DFT results

Within r2SCAN meta-GGA, crystalline silicon (Fd-3m) with 9.2×10²⁰ cm⁻³ of indium impurities occupying 1.85% of the lattice sites (periodically doped with neutral impurities, r2SCAN cell parameters from before doping, excluding SOC) (remark: not checked against measurements; one dopant per cell can't show mixed charge states) is found to have a free-hole density normalized to the dopant density (p/N_dop) of 1. Within HSE06 on r²SCAN geometries, an O atom (bonded to 2 Ga; 3.61 Å from the defect) at interstitial H (charge -1; as H on metal; nearest metals Ga at 1.6 Å, Ga at 2.1 Å, Ga at 3.0 Å, Ga at 3.1 Å and Zn at 3.3 Å) in amorphous GaZnO_x (Ga/Zn = 5/1) (remark: such values missed their lab check; a learned potential made the glass; usually not the lowest form at this charge; includes a lasting rearrangement of the glass) is found to have a ¹⁷O quadrupolar coupling constant C_Q of -5.88 MHz. Within rev-vdW-DF2, SiH3 adsorbed on Ru(0001) is found to have a minimum bond length from adsorbed-species silicon to surface ruthenium of 2.35 Å, a minimum bond length from adsorbed-species hydrogen to surface ruthenium of 1.69 Å and a d_max(Si-H) within the adsorbate of 1.88 Å. Within CCSD(T)//PBE0-D3(BJ), the gas-phase reaction HfCl3(OMe) → HfHCl3 + HCHO (remark: not checked against measurements; the saddle lies below the separated products) is found to have a one-step activation enthalpy at 298 K of 258.1 kJ/mol.